Simulation summary

| formula | case | method | remark | result |
|---|---|---|---|---|
| oxidation of the Si–H bond in the SiGe cluster model Si(GeH₃)₂(OH)–H by HO₂⁻ in water | extra explicit H2O: 3, etchant: 1 mol/L, reaction type: multistep oxidation | r²SCAN-D4/SMD//B3LYP-D4 | this method missed its lab check; the change with temperature is unreliable | log10 of the pseudo-first-order Eyring rate constant per bond in s⁻¹ at 80 °C and 1 mol/L etchant 7.1 |
| aqueous-phase reaction of HF₂⁻ with GeH₂F-GeH₃ (Ge cluster model) that breaks the Ge-Ge bond | 3 additional explicit H₂O, etchant at 1 mol L⁻¹, associative reaction path | LC-ωPBE-D3(BJ)/SMD//B3LYP-D4 | this method missed its lab check; the change with temperature is unreliable; ωB97M-V's barriers for Ge and SiGe are far above those from measured etch rates | log10 of the pseudo-first-order Eyring rate constant per bond in s⁻¹ at 80 °C and 1 mol/L etchant -10.9 |
| aqueous cleavage of the Si-O bond of SiH-O at a corner of the cage Si4O6, whose other corners bear H (a cluster model of hydrogen silsesquioxane) by F⁻ | 3 additional explicit H₂O, etchant at 1 mol L⁻¹, associative reaction path | r²SCAN-D4/SMD//B3LYP-D4 | this method missed its lab check; the change with temperature is unreliable; rough, as its top isn't a saddle | log10 of the pseudo-first-order Eyring rate constant per bond in s⁻¹ at 80 °C and 1 mol/L etchant 5.3 |
| the aqueous oxidation of the Ge-Si bond of GeH(SiH3)(OH)-SiH3 (a cluster model of SiGe) by HO2⁻ | 3 further explicit waters, etchant at 1 mol/L, multistep oxidation | ωB97M-V/C-PCM//B3LYP-D4 | this method missed its lab check; the change with temperature is unreliable; ωB97M-V's barriers for Ge and SiGe are far above those from measured etch rates | log10 of the pseudo-first-order Eyring rate constant per bond in s⁻¹ at 80 °C and 1 mol/L etchant 7.7 |
| aqueous-phase Si–C scission by OH⁻ in the Si(OH)₃-CH₂SiH₃ cluster model of SiC or SiCO | 3 additional explicit H₂O, etchant at 1 mol L⁻¹, associative reaction path | ωB97M-V/C-PCM//B3LYP-D4 | this method missed its lab check; the change with temperature is unreliable | log10 of the pseudo-first-order Eyring rate constant per bond in s⁻¹ at 80 °C and 1 mol/L etchant -0.6 |
| breaking of the Ga-N bond in [Ga(OH)₃-NH₂]⁻ (a model cluster for GaN under alkaline conditions) by H₃PO₄ in aqueous solution | 3 additional explicit waters, etchant concentration 1 mol/L, via initial coordination of the entering group to the metal | LC-ωPBE-D3(BJ)/SMD//B3LYP-D4 | this method missed its lab check; the change with temperature is unreliable; the metal has fewer neighbors than in many solids, so may react far more easily than its film; the metal may hold too few waters; ωB97M-V's barriers on metals are below measured ones | log10 of the pseudo-first-order Eyring rate constant per bond in s⁻¹ at 80 °C and 1 mol/L etchant 7.1; log10 of the pseudo-first-order Eyring rate constant per bond in s⁻¹ at 160 °C and 1 mol/L etchant 8.1 |
| breaking of the Ga-Sb bond in a cluster model of GaSb, Ga(OH)₂(H₂O)-SbH₂, on reaction with HCl in the aqueous phase | 3 extra explicit H2O, [preassociated etchant] = 1 M, via initial coordination of the entering group to the metal | r²SCAN-D4/SMD//B3LYP-D4 | this method missed its lab check; the change with temperature is unreliable; the metal has fewer neighbors than in many solids, so may react far more easily than its film; the metal may hold too few waters; ωB97M-V's barriers on metals are below measured ones | log10 of the pseudo-first-order Eyring rate constant per bond in s⁻¹ at 80 °C and 1 mol/L preassociated etchant -0.6 |
| the aqueous cleavage of the Si-O bond of Si(OSiH3)(OH)2-OSiH3 (a cluster model of SiO2) by acetic acid | 3 further explicit waters, etchant at 1 mol/L, associative path | ωB97M-V/C-PCM//B3LYP-D4 | this method missed its lab check; the change with temperature is unreliable | log10 of the pseudo-first-order Eyring rate constant per bond in s⁻¹ at 80 °C and 1 mol/L etchant -1.9 |
| the aqueous cleavage of the B-N bond of B(OH)2-NHB(NH2)2 (a cluster model of boron nitride) by HF | 3 further explicit waters, etchant at 1 mol/L, associative path | LC-ωPBE-D3(BJ)/SMD//B3LYP-D4 | this method missed its lab check; the change with temperature is unreliable | log10 of the pseudo-first-order Eyring rate constant per bond in s⁻¹ at 80 °C and 1 mol/L etchant 2.4 |
| aqueous Zr–N bond cleavage by H₂O₂ (O–O bond intact) in the Zr(OH)₃-NHZr(OH)₃ cluster model of an oxidized zirconium nitride surface | 3 additional explicit waters, etchant concentration 1 mol/L, via initial coordination of the entering group to the metal | r²SCAN-D4/SMD//B3LYP-D4 | this method missed its lab check; the change with temperature is unreliable; the metal has fewer neighbors than in many solids, so may react far more easily than its film; the metal may hold too few waters; ωB97M-V's barriers on metals are below measured ones; forms with a further bridge, which can be much lower, were left out | log10 of the pseudo-first-order Eyring rate constant per bond in s⁻¹ at 80 °C and 1 mol/L etchant 5.9 |
| the aqueous cleavage of the Si-Si bond of SiH(SiH3)(OH)-SiH3 (a cluster model of silicon) by F⁻ | 3 further explicit waters, etchant at 1 mol/L, associative path | LC-ωPBE-D3(BJ)/SMD//B3LYP-D4 | this method missed its lab check; the change with temperature is unreliable; rough, as its top isn't a saddle | log10 of the pseudo-first-order Eyring rate constant per bond in s⁻¹ at 80 °C and 1 mol/L etchant -0.7 |
| aqueous GeH₂(SiH₃)-OH + F⁻ reaction (Ge–O cleavage, SiGe cluster model) | 3 additional explicit H₂O, etchant at 1 mol L⁻¹, associative reaction path | PBE0-D3(BJ)/SMD//B3LYP-D4 | this method missed its lab check; the change with temperature is unreliable; rough, as its top isn't a saddle | log10 of the pseudo-first-order Eyring rate constant per bond in s⁻¹ at 80 °C and 1 mol/L etchant -0.8 |